Computed values

PET-OMat-S (machine-learned potential) gives Au2 Cs1 Sc3 Te6 (C2/m, No. 12) a formation energy of -0.96 eV/atom.

SevenNet-0+D3(BJ) (machine-learned potential) gives the (11-20) surface of ZnSiN2 (R-3m) (5.6 Å film) a surface formation energy of 1.83 J/m2.

DFT-PBE predicts that Pt3 Rh5 (I4/mmm, No. 139) has a volume of 14.6 A^3/atom.

PBEsol0 predicts that a neutral Te-site vacancy (site 2 of 4) in Mo1 Se4 Te4 W3 (Pm, No. 6) (24-atom simulation cell) (remark: doubtful) has a total spin magnetic moment of the cell of 0.500 μB and a maximum site-projected spin moment of 0.134 μB.

PET-MAD-S 1.6 (machine-learned potential) gives In2Al2GaAs5 (C2) a B_0 of 63 GPa.

DFT-r2SCAN predicts that As2 Au1 Co1 (P3̄m1, No. 164) (remark: doubtful: it includes the strain energy of another functional's geometry) has a formation energy of 0.00 eV/atom.

DFT-PBEsol predicts that Pt1 Si1 Ti1 (010) (Pnma, No. 62) (3.8 Å thick film) has a workfunction of 4.54 eV.

r2SCAN0 gives ZnWO4 (C2/c) a calculated band gap E_g of 5.59 eV.

DFT (LDA) predicts that Mo1 N1 Ta1 (100) (P4/nmm, No. 129) (4.6 Å thick film) has an electronic DOS in a window of about ±0.2 eV centered on the Fermi energy of 0.697 states/eV per atom.

DFT-HSE06 predicts that Al1 As3 Ga1 In1 (Cc, No. 9) (remark: doubtful: it includes the strain energy of another functional's geometry) has an alloy formation enthalpy from the Imm2 parent compounds In₂GaAs₃ and Al₂GaAs₃ of 1.361 meV atom⁻¹.

DFT-r2SCAN gives fluorite-type CoSi₂ (Fm3̄m, No. 225) a D(E_F) of 0.321 states/eV per atom and a mean magnitude of the group velocity on the Fermi surface of 7.951 10⁵ m/s.

PET-OMat-S (machine-learned potential) gives Si substituting for Ga in GaAlSb2 (R3m) (1 in 7) a substitution energy E_sub of 1.00 eV.

PET-OMAD-S (machine-learned potential) gives Bi2 Ca1 Mg2 (112̄0) (P3̄m1, No. 164) (4.8 Å thick film) a surface formation energy of 0.52 J/m2.

DFT-r2SCAN gives Ti2NF2Br (Pmmm) an electronic DOS in a window of about ±0.4 eV centered on the Fermi energy of 0.360 states/eV per atom.

PBE+D3 gives Cd3 S1 Se2 Te1 Zn1 (Cm, No. 8) a hole effective mass m_h* harmonically averaged over directions of 0.191 m_0.

SCAN predicts that the (100) surface of IrPtGe2 (Pmn21) (7.3 Å film) has an electronic DOS in a window of about ±0.4 eV centered on the Fermi energy of 0.470 states/eV per atom.

DFT-PBEsol gives Ca2 Cl1 N1 (112̄0) (P3̄m1, No. 164) (7.2 Å thick film) a calculated band gap E_g of 1.33 eV.

vdW-DF-cx predicts that a neutral O-site vacancy in Ni1 O1 (R3̄m, No. 166) (28-atom simulation cell) has a total spin magnetic moment of the cell of 0.000 μB and a maximum site-projected spin moment of 1.270 μB.

optB88-vdW gives Mo1 N1 Ti1 (100) (Imma, No. 74) (6.2 Å thick film) a calculated band gap E_g of 0.00 eV.

PBE0@PBE predicts that Al2 C1 S1 (112̄0) (R3m, No. 160) (8.6 Å thick film) has an electron affinity χ of 3.43 eV.

SevenNet-0 (machine-learned potential) predicts that a Ti atom occupying a Zr lattice site in C1 N1 Zr2 (R3̄m, No. 166) (sublattice concentration 1/14) has a substitution energy E_sub of 0.32 eV.

DFT-HSE06 gives a slab model of the (110) surface of Sr1 Te1 (thickness ≈ 9 Å, Zn substituted for the outermost Sr) an electron affinity χ of 5.39 eV.

DFT-PBE predicts that a two-dimensional (2D) nanosheet of Se5 Ta2 (Pmmn, No. 59) (1-layer-thick film) has an ionization energy of 6.12 eV.

PET-OMat-S+D3(BJ) (machine-learned potential) predicts that S1 Se1 Zn2 (112̄0) (P3m1, No. 156) (7.8 Å thick film) has a surface formation energy of 0.53 J/m2.